Simulation summary

antipolar orthorhombic (Pbca) Hf0.5Zr0.5O2 with Gd on 6.25% of the cation sites and compensating vacancies on 1.56% of the O sites, clamped to the polar phase's (111) plane at 0% biaxial strain, in its own lowest orientation, one quasi-random Hf15Zr15Gd2O63 cell
functional: DFT (PBEsol)
remark: not checked against measurements
energy relative to the polar orthorhombic Pca2_1 film: -9.6 meV per formula unit

free-standing ZrO2 slab (parent phase: polar orthorhombic Pca21, orientation: (010), cation layers: 6), polar axis ∥ c, 2 O removed and 2 NH put in instead at each surface of a 27 Å² cell
functional: r2SCAN+rVV10
remark: not checked against measurements
surface stress along the 5.08 Å cell edge (tensile positive): -5.41 N/m
surface stress σs perpendicular to the 5.08 Å cell vector (negative if compressive): -0.68 N/m
magnitude of the surface shear stress along the 5.08 Å cell edge: 0.00 N/m